Simulation summary

formula & space group & system & method & result \\
\hline
tetragonal Ta$_2$TiC$_3$ (110) & I4/mmm, No. 139 & 8.8-Å-thick slab & DFT-PBEsol & surface energy 1.79 J/m² \\
trigonal mercury(II) telluride & P3m1, No. 156 & Sb incorporated on the Te sublattice, 1 out of 18 & DFT-PBEsol & lattice constant a 4.598 Å; lattice constant c 7.578 Å; mean distance from the doped site to its 4 nearest neighbours 2.720 Å; change in volume per atom -0.373 % \\